Calculated properties

Q: What does HSE06 on r²SCAN geometries give for an In atom (bonded to 6 O; 3.63 Å from the defect) at interstitial H (charge +1; as a hydroxyl; nearest metals In at 2.6 Å, In at 2.7 Å, Ga at 3.0 Å, Ga at 3.0 Å and Zn at 3.4 Å) in non-crystalline InGaZnO$_{4}$ (remark: such values missed their lab check, which had only other elements; a learned potential made the glass)?
A: The quadrupole coupling C_Q of ¹¹⁵In is -127 MHz.